DFT results

1. ordered K0.4Na0.6Br in I4/mmm, cell parameters taken from K2Na3Cl5: PBEsol lowest zone-centre optic mode frequency (negative when imaginary) 23.35 cm⁻¹, average electronic part of the relative permittivity 2.994, directionally averaged long-wavelength refractive index 1.730, birefringence Δn (ne − no) -0.007
2. alpha-nickel(II) sulfide: PBE lowest zone-centre optic mode frequency (negative when imaginary) 86.92 cm⁻¹